Formula  Symmetry  Theory  Remark  ΔE_mix vs. Cmcm Sr2TaNO3 and Cmcm Sr2SbNO3 [meV atom⁻¹]
TaSr4SbN2O6  Amm2  DFT (LDA)  doubtful: it includes the strain energy of another functional's geometry  -28.66